Computed values

At the r2SCAN with a full core hole level, an O atom (neighbours Ga at 1.84 Å (which has 4 O), Zn at 1.87 Å (3 O), Zn at 1.91 Å (4 O); 3.33 Å from the defect) at an O vacancy (charge 0; the missing O was bonded to 2 In and 1 Zn; nearest metals In at 1.9 Å, Zn at 2.3 Å, Zn at 2.6 Å, In at 2.7 Å and Zn at 3.2 Å) in amorphous oxide with a metal composition of In:Ga:Zn = 2:1:2 (spectral broadening 1 eV, measured ZnO peak used as the energy calibration standard) (remark: such values missed their lab check; a learned potential made the glass; it may ionize in a larger cell) shows an energy position of peak 5 of 5 in the O K-edge X-ray absorption near-edge structure of 543.6 eV.

At the r2SCAN with half a core hole level, an O atom (neighbours Ga at 1.82 Å (which has 4 O), Ga at 1.84 Å (4 O), Zn at 2.09 Å (5 O)) in amorphous oxide with a metal composition of In:Ga:Zn = 2:3:1 (undefected host, quenched structure no. 5, broadening width 1 eV, energies corrected to reproduce the experimental peak in ZnO) (remark: such values missed their lab check; a learned potential made the glass) shows an energy position of peak 5 of 5 in the O K-edge X-ray absorption near-edge structure of 545.5 eV.